DFT results

Si-terminated hexagonal MoSi₂(10-11) covered with atomic bromine, in-plane cell area 1.07 nm²; rev-vdW-DF2 (remark: not checked against measurements); E_f per adsorbate at 0.9 nm⁻² (average, referenced to Br₂(g)): -1.89 eV; E_f per adsorbate at 2.8 nm⁻² (average, referenced to Br₂(g)): -1.74 eV; E_f per adsorbate at 3.7 nm⁻² (average, referenced to Br₂(g)): -1.70 eV
surface-bound SiCl on the mixed Ru/Si-terminated (110) plane of RuSi with the CsCl crystal structure, in-plane cell area 0.97 nm²; rev-vdW-DF2 (remark: not checked against measurements); adlayer energy of formation normalized per adsorbate, 9.3 adsorbates per nm², reference gases SiH₄, HCl and H₂: -1.24 eV; adlayer energy of formation normalized per adsorbate, 10.3 adsorbates per nm², reference gases SiH₄, HCl and H₂: -1.07 eV
acetylacetonate (acac) adlayer on Rh(211), 1.07 nm² cell, acac: acetylacetonate; rev-vdW-DF2 (remark: not checked against measurements; a forced packing, past saturation); adlayer energy of formation normalized per adsorbate, 5.6 adsorbates per nm², reference gases CH₄, H₂O and H₂: 5.82 eV
adlayer of Cp on Al-terminated γ-TiAl(110), in-plane cell area 1.83 nm²; optB88-vdW//rev-vdW-DF2 (remark: not checked against measurements); average formation energy per adsorbate at a coverage of 3.8 nm⁻², relative to gas-phase CH₄ and H₂: 5.47 eV; average formation energy per adsorbate at a coverage of 4.4 nm⁻², relative to gas-phase CH₄ and H₂: 5.50 eV
adsorbate layer of (CH₃)₃CN on Mo₅Si₃(110) with Si termination, in-plane cell area 1.68 nm²; RPBE//rev-vdW-DF2 (remark: not checked against measurements; at best metastable in rev-vdW-DF2; a forced packing, past saturation; may be far too high, as forms that rebuild the surface were set aside); adlayer energy of formation normalized per adsorbate, 6.0 adsorbates per nm², reference gases CH₄, NH₃ and H₂: 6.70 eV
adsorbate layer of OH on TaSi₂(10-12) with Si termination, in-plane cell area 1.53 nm²; optB88-vdW//rev-vdW-DF2 (remark: not checked against measurements; the surface itself rearranges); average formation energy per adsorbate at a coverage of 3.9 nm⁻², relative to gas-phase H₂O and H₂: -1.17 eV; average formation energy per adsorbate at a coverage of 5.9 nm⁻², relative to gas-phase H₂O and H₂: -1.18 eV; average formation energy per adsorbate at a coverage of 7.9 nm⁻², relative to gas-phase H₂O and H₂: -1.15 eV; average formation energy per adsorbate at a coverage of 9.8 nm⁻², relative to gas-phase H₂O and H₂: -1.12 eV; average formation energy per adsorbate at a coverage of 11.8 nm⁻², relative to gas-phase H₂O and H₂: -1.12 eV
layer of O adatoms on the (111) surface of Cu, in-plane cell area 0.9 nm²; r2SCAN+rVV10//rev-vdW-DF2 (remark: the surface itself rearranges; at best metastable in rev-vdW-DF2; may include the slab's own magnetism; may be far too high, as forms that rebuild the surface were set aside); E_f per adsorbate at 13.3 nm⁻² (average, referenced to O₂(g)): -0.75 eV
adsorbate layer of CH₃CH(CH₂)CH₃ on Al₃Ti(110) with Al termination, in-plane cell area 1.4 nm²; RPBE//rev-vdW-DF2 (remark: not checked against measurements; lies above a mixture of thinner and denser layers in rev-vdW-DF2); average formation energy per adsorbate at a coverage of 1.4 nm⁻², relative to gas-phase CH₄ and H₂: 3.39 eV; average formation energy per adsorbate at a coverage of 2.1 nm⁻², relative to gas-phase CH₄ and H₂: 3.42 eV
surface-bound CH₃O on the (211) facet of iridium, in-plane cell area 1.09 nm²; rev-vdW-DF2; adlayer energy of formation normalized per adsorbate, 9.1 adsorbates per nm², reference gases CH₄, H₂O and H₂: 0.99 eV; adlayer energy of formation normalized per adsorbate, 11.0 adsorbates per nm², reference gases CH₄, H₂O and H₂: 1.34 eV
H/C54-TiSi₂(111) adlayer system with atomic H on the Si termination, in-plane cell area 1.36 nm²; RPBE//rev-vdW-DF2 (remark: not checked against measurements); E_f per adsorbate at 0.7 nm⁻² (average, referenced to H₂(g)): -0.13 eV; E_f per adsorbate at 4.4 nm⁻² (average, referenced to H₂(g)): -0.10 eV
adlayer of Cp on Si-terminated ZrSi2(021) (axes c < a < b), in-plane cell area 1.53 nm²; RPBE//rev-vdW-DF2 (remark: not checked against measurements; at best metastable in rev-vdW-DF2; a forced packing, past saturation); average formation energy per adsorbate at a coverage of 6.6 nm⁻², relative to gas-phase CH₄ and H₂: 8.35 eV
atomic oxygen adsorbed as a layer on Al-terminated Al₃Ta(110), in-plane cell area 1.4 nm²; rev-vdW-DF2 (remark: not checked against measurements; the surface itself rearranges; lies above a mixture of thinner and denser layers in rev-vdW-DF2); E_f per adsorbate at 12.9 nm⁻² (average, referenced to O₂(g)): -4.08 eV
surface-bound BH on the (111) facet of molybdenum, in-plane cell area 1.2 nm²; rev-vdW-DF2 (remark: at best metastable in rev-vdW-DF2; a forced packing, past saturation); average formation energy per adsorbate at a coverage of 23.3 nm⁻², relative to gas-phase BH₃ and H₂: -1.39 eV
acac adlayer on mixed Al/Co-terminated CoAl(110), 0.91 nm² cell, acac: acetylacetonate; rev-vdW-DF2 (remark: not checked against measurements; the surface itself rearranges); adlayer energy of formation normalized per adsorbate, 3.3 adsorbates per nm², reference gases CH₄, H₂O and H₂: 3.81 eV
layer of adsorbed CN on the Si-terminated PtSi(011) slab (axes labelled so that b < a < c), in-plane cell area 1.58 nm²; optB88-vdW//rev-vdW-DF2 (remark: not checked against measurements; the surface itself rearranges; at best metastable in rev-vdW-DF2; a forced packing, past saturation; may be far too high, as forms that rebuild the surface were set aside); adlayer energy of formation normalized per adsorbate, 11.4 adsorbates per nm², reference gases CH₄, NH₃ and H₂: 3.13 eV
NH₂ adlayer on the Al-terminated θ-CuAl₂(001) surface, in-plane cell area 1.46 nm²; optB88-vdW//rev-vdW-DF2 (remark: not checked against measurements; the surface itself rearranges; may be far too high, as forms that rebuild the surface were set aside); average formation energy per adsorbate at a coverage of 13.0 nm⁻², relative to gas-phase NH₃ and H₂: -0.83 eV
atomic chlorine on Ni-terminated delta-Ni₂Si(100) (axes b < a < c), in-plane cell area 1.05 nm²; r2SCAN+rVV10//rev-vdW-DF2 (remark: not checked against measurements; the surface itself rearranges; a forced packing, past saturation); E_f per adsorbate at 13.4 nm⁻² (average, referenced to Cl₂(g)): -1.12 eV
adlayer of EtCp on Si-terminated CoSi2(111), in-plane cell area 1.12 nm²; optB88-vdW//rev-vdW-DF2 (remark: not checked against measurements; a forced packing, past saturation); average formation energy per adsorbate at a coverage of 5.4 nm⁻², relative to gas-phase CH₄ and H₂: 7.28 eV
adlayer of IrCp on Si-terminated IrSi(011) (axes b < a < c), in-plane cell area 1.57 nm²; RPBE//rev-vdW-DF2 (remark: not checked against measurements; a forced packing, past saturation); E_form per adsorbate (mean, 5.1 nm⁻², reference states Ir(s), CH₄(g), H₂(g)): 7.67 eV
atomic Cl adlayer on Al/Rh-terminated RhAl(110), in-plane cell area 1.01 nm²; r2SCAN+rVV10//rev-vdW-DF2 (remark: not checked against measurements; the surface itself rearranges); E_f per adsorbate at 9.9 nm⁻² (average, referenced to Cl₂(g)): -1.89 eV
an adlayer of atomic N on Si-terminated MnP-type RhSi(011) (axes b < a < c), 1.58 nm² cell; r2SCAN+rVV10//rev-vdW-DF2 (remark: not checked against measurements; the surface itself rearranges; may be too high, as it was run without spin); E_f per adsorbate at 10.1 nm⁻² (average, referenced to N₂(g)): 0.43 eV
Ru(0001) surface with an ethylcyclopentadienyl adlayer, in-plane cell area 1.02 nm²; r2SCAN+rVV10//rev-vdW-DF2 (remark: not checked against measurements); average formation energy per adsorbate at a coverage of 1.0 nm⁻², relative to gas-phase CH₄ and H₂: 5.09 eV; average formation energy per adsorbate at a coverage of 2.0 nm⁻², relative to gas-phase CH₄ and H₂: 5.37 eV; average formation energy per adsorbate at a coverage of 2.9 nm⁻², relative to gas-phase CH₄ and H₂: 5.56 eV; average formation energy per adsorbate at a coverage of 3.9 nm⁻², relative to gas-phase CH₄ and H₂: 6.28 eV
atomic hydrogen adsorbed as a layer on Si-terminated NiSi₂(111), in-plane cell area 1.15 nm²; rev-vdW-DF2 (remark: not checked against measurements; the surface itself rearranges); E_f per adsorbate at 15.6 nm⁻² (average, referenced to H₂(g)): -0.05 eV; E_f per adsorbate at 18.2 nm⁻² (average, referenced to H₂(g)): -0.01 eV; E_f per adsorbate at 23.4 nm⁻² (average, referenced to H₂(g)): 0.09 eV
overlayer of Cl atoms on the mixed Ni/Si termination of NiSi(010) (axes chosen so that b < a < c), in-plane cell area 1.16 nm²; RPBE//rev-vdW-DF2 (remark: not checked against measurements); E_f per adsorbate at 11.3 nm⁻² (average, referenced to Cl₂(g)): -1.05 eV